Calculated properties

At the PET-OMAD-S (machine-learned potential) level, double perovskite Cs2AgInF6 [Fm-3m] shows a volume per atom of 18 A^3/atom.
According to rev-vdW-DF2, a neutral tellurium-site vacancy (VTe) (next to 3 W) in WNbTe₄ [P6̄m2] (24-atom host supercell) (remark: doubtful) has a density of states N(E) averaged over approximately EF ± 0.4 eV of 0.564 states/eV per atom.
At the DFT-LDA level, NiAs-type SnPt shows a calculated Eg of 0.0 eV. When it is measured, the band gap is 0 eV (B8_1, a metal, no gap).
At the PET-OMAD-S (machine-learned potential) level, a (101̄0) slab of wurtzite AlN [P6₃mc] (10.8 Å thick film) shows a surface energy per unit area of 2.2 J/m^2.
According to r2SCAN meta-GGA, MgAlInS4 [Imma] (remark: doubtful: it includes the strain energy of another functional's geometry) has an energy of mixing ΔE_mix (reference states: MgIn₂S₄ and MgAl₂S₄, both in space group Fd3̄m) of 19.16 meV/atom.
At the HSE06 hybrid DFT level, a (010) slab of GeSi₂N₄ [P2₁/m] (5.9 Å thick film) shows a calculated minimum direct energy gap of 2.845 eV.
According to DFT (PBEsol), a (0001) slab of Y₂O₃ [R3̄c] (15.2 Å thick film) has a calculated Eg of 2.4 eV. Experiment gives bulk Y2O3 (Ia-3) a band gap of 5.6 eV (approximate value).
At the DFT-LDA level, a (001) film of TiSi (about 10 Å thick, with Al for the outermost Si) shows a magnetic moment of 0.1 Bohr magnetons per atom.
According to PET-OMAD-S (machine-learned potential), ordered Sn₀.₁Ge₀.₁Si₀.₈ [P1] has a polycrystalline longitudinal sound velocity of 6.523 km s⁻¹, a transverse sound velocity vt of the polycrystalline aggregate of 3.684 km s⁻¹ and a Debye temperature from elastic constants of 439.3 K.
At the PBE+D3(BJ) level, a sheet of ZrSn2S6 [C2/m] (1 layer) shows an ionisation energy of 6.6 eV.
According to DFT (PBEsol), ordered ZrGe₀.₅Si₁.₅ [C2] has a density of states N(E) averaged over approximately EF ± 0.4 eV of 0.338 states/eV per atom.
According to HSE06 hybrid DFT, a sheet of In3GaTe2Se2 [Cm] (2 layers) has a calculated Eg of 1.4 eV.